DFT results

an adlayer of AlCl on Pt(111), 1.29 nm² cell by rev-vdW-DF2 => work function (0.8 per nm²) 6.04 eV, mean Bader charge per adsorbate (0.8 per nm²) 1.34 e, work function (3.1 per nm²) 6.15 eV, mean Bader charge per adsorbate (3.1 per nm²) 1.35 e, work function (4.7 per nm²) 6.18 eV, mean Bader charge per adsorbate (4.7 per nm²) 1.35 e
CH3O/Al3Ti(110) adlayer system with Al termination, 1.4 nm² cell by rev-vdW-DF2 (remark: the surface itself rearranges; at best metastable in rev-vdW-DF2; may be far too high, as forms that rebuild the surface were set aside) => work function (13.6 per nm²) 2.64 eV
NO adlayer on the Ru/Si-terminated RuSi(110) surface (CsCl structure), 0.97 nm² cell by rev-vdW-DF2 (remark: at best metastable in rev-vdW-DF2; a forced packing, past saturation) => work function (16.5 per nm²) 6.45 eV, mean Bader charge per adsorbate (16.5 per nm²) -0.70 e
Mo [Im-3m], free-standing 1.69 nm diameter [100] nanowire, 45 atoms per repeat by PBEsol on rescaled r²SCAN geometries (remark: this method missed its lab check on elements' work functions) => work function 4.16 eV
CuAl2 [I4/mcm], free-standing 1.91 nm diameter [001] nanowire, 96 atoms per repeat, as Al64Cu32 by RPBE on rescaled r²SCAN geometries (remark: this method missed its lab check on elements' work functions) => work function 4.24 eV
TiAl [P4/mmm], free-standing 0.6 nm diameter [110] nanowire, indices of the four-atom cell, 5 atoms per repeat, as Al3Ti2 by RPBE on rescaled r²SCAN geometries (remark: this method missed its lab check on elements' work functions) => work function 4.10 eV
MoSi2 [I4/mmm], free-standing 1.81 nm thick (110) film, 8 atomic layers, with 5.6 O atoms/nm² adsorbed in an ordered layer on the top face by RPBE on rescaled r²SCAN geometries (remark: this method missed its lab check on elements' work functions) => work function (mean of the top and bottom faces) 4.27 eV
adsorbed layer of H atoms on Al/Ir-terminated IrAl(110), 1.02 nm² cell by rev-vdW-DF2 => work function (7.8 per nm²) 5.13 eV, mean Bader charge per adsorbate (7.8 per nm²) -0.15 e, work function (11.7 per nm²) 4.78 eV, mean Bader charge per adsorbate (11.7 per nm²) -0.18 e, work function (13.7 per nm²) 4.36 eV, mean Bader charge per adsorbate (13.7 per nm²) -0.20 e
F-covered Ru(0001) at a coverage of 23.8 F atoms/nm², starting from the clean surface, 0.76 nm² cell by RPBE//r²SCAN+rVV10 (remark: a rebuilt layer, which a real surface needn't reach; r2SCAN+rVV10 missed its lab check on level shifts) => work function 7.32 eV, change in work function from the unmodified surface 2.53 eV
one Zn atom on free-standing graphene with a six-atom hole (one ring) whose 6 rim atoms are replaced by N, where it lands, in a periodic sheet of 66 atoms by r²SCAN+rVV10 => work function (on the atom's side) 4.06 eV
Ag [Fm-3m], free-standing 0.56 nm diameter [111] nanowire, 10 atoms per repeat by PBEsol on rescaled r²SCAN geometries (remark: this method missed its lab check on elements' work functions; partly reconstructed from the ideal cut; may not be converged in k-points) => work function 4.29 eV
initially bare RuAl(110), after adsorbing 16.0 O per nm², 1.00 nm² cell by r²SCAN+rVV10 (remark: a rebuilt layer, which a real surface needn't reach; r2SCAN+rVV10's magnetism here may be an artefact; this method missed its lab check on level shifts) => work function 4.96 eV, change in work function from the unmodified surface 0.13 eV
an adlayer of Cp on Ni/Si-terminated NiSi(111), 1.54 nm² cell by rev-vdW-DF2 => work function (2.6 per nm²) 3.59 eV, mean Bader charge per adsorbate (2.6 per nm²) -1.79 e
pseudomorphic Co on Au(100), 2 monolayers by r²SCAN+rVV10 => work function 4.04 eV, shortest distance from the first layer to substrate Au 2.72 Å, Bader charge per atom of the first layer 0.17 e, magnitude of the top layer's Hirshfeld spin moment per atom 2.12 μB, top layer's d-band centre relative to the Fermi level -1.94 eV
Ta [Im-3m], free-standing 3.98 nm thick (110) film, 17 atomic layers by DFT (r2SCAN) (remark: this method missed its lab check on elements' work functions) => work function 4.84 eV
pseudomorphic iridium on rhodium (110), 3 monolayers by r²SCAN+rVV10 (remark: the slab's magnetism may be an artefact) => work function 4.97 eV, shortest distance from the first layer to substrate Rh 2.66 Å, Bader charge per atom of the first layer -0.05 e, magnitude of the top layer's Hirshfeld spin moment per atom 0.04 μB, top layer's d-band centre relative to the Fermi level -2.26 eV